Calculated properties

Calculations on the (100) surface of Sn in Fm-3m (ending in Sn over Sn) with r2SCAN meta-GGA yield a tensile surface stress averaged over directions of 0.8 N/m.
Calculations on a (1 0 -1)-oriented surface of monoclinic Ir3Si5 (iridium silicide) in #14 (terminated by 4 Si over Ir) with r2SCAN meta-GGA yield a tensile surface stress averaged over directions of -0.1 N/m.
Calculations on a (1 0 2)-oriented tetragonal Bi2ClGdO4 surface in #123 (terminated by O over O and Bi) with r2SCAN meta-GGA yield a tensile surface stress averaged over directions of 1.0 N/m.
With r2SCAN meta-GGA, we obtain for the (110) surface of V6GeSb in Pm-3 (ending in half a plane of GeSb over 2 V) a tensile surface stress averaged over directions of 3.1 N/m.
Calculations on the (10-11) surface of Zr3ON in R-3 (ending in Zr over O) with r2SCAN meta-GGA yield a tensile surface stress averaged over directions of 0.9 N/m.
With r2SCAN meta-GGA, we obtain for the (111) surface of YTi2O5 in Pmmn (ending in O over O, O and TiO) a tensile surface stress averaged over directions of 0.5 N/m.
Calculations on a (10-10)-oriented NiAs-type SbTi surface in #194 (terminated by Sb over 2 Ti) with r2SCAN meta-GGA yield a tensile surface stress averaged over directions of 1.0 N/m.
With r2SCAN meta-GGA, we obtain for a (10-11)-oriented surface of hexagonal Hf5Ge3 (hafnium germanide) in #193 (terminated by a half layer of Hf over Ge) a tensile surface stress averaged over directions of 2.7 N/m.
With r2SCAN meta-GGA, we obtain for a (1 1 1)-oriented surface of cubic AgCr2S4 (silver chromium sulfide) in #227 (terminated by a half layer of Cr over Ag) a tensile surface stress averaged over directions of -0.1 N/m.
Calculations on a (0 1 0)-oriented orthorhombic intermetallic MgZrZn3 surface in #63 (terminated by Mg over Zn) with r2SCAN meta-GGA yield a tensile surface stress averaged over directions of 1.5 N/m.
Calculations on the (01-12) surface of K8Na3Tl13 in R-3m (ending in half a plane of Na over K) with r2SCAN meta-GGA yield a tensile surface stress averaged over directions of 0.2 N/m.
Calculations on a (1 0 3)-oriented surface of tetragonal HoNi2Ge2 (holmium nickel germanide) in #139 (terminated by Ni over Ge) with r2SCAN meta-GGA yield a tensile surface stress averaged over directions of 1.2 N/m.
Calculations on a (0 0 1)-oriented tetragonal intermetallic Ni5Zn2Al surface in #139 (terminated by a half layer of Zn over 2 Ni) with r2SCAN meta-GGA yield a tensile surface stress averaged over directions of 2.1 N/m.
With r2SCAN meta-GGA, we obtain for a (1 0 3)-oriented surface of tetragonal ScRh2Si2 (scandium rhodium silicide) in #139 (terminated by Rh over Si) a tensile surface stress averaged over directions of 0.6 N/m.
With r2SCAN meta-GGA, we obtain for a (1 0 0)-oriented tetragonal OSZr surface in #129 (terminated by OSZr over OSZr) a tensile surface stress averaged over directions of 2.7 N/m.
Calculations on a (1 1 4)-oriented surface of tetragonal Mn3Co4Si (manganese cobalt silicide) in #139 (terminated by Mn3Co4Si over Mn3Co4Si) with r2SCAN meta-GGA yield a tensile surface stress averaged over directions of -0.6 N/m.